Simulation summary

When a neutral In vacancy in LiZrNiIn [F-43m] (32-atom cell, from the pure elements) is calculated with PBEsol, the energy of formation is 4.4 eV.